Crystal & Symmetry & Case & Theory & Remark & DOS near EF (about ±0.4 eV) [states/eV per atom] \\
\hline
Al2B4N5As & P3m1, #156 & at the lattice parameters of Al2B4N5P & PBE+D3(BJ) & doubtful: the k-mesh, or the interpolation on it, may be too coarse & 0.165 \\
Ag2CuIn & P3m1, #156 & - & PW91 & - & 0.297 \\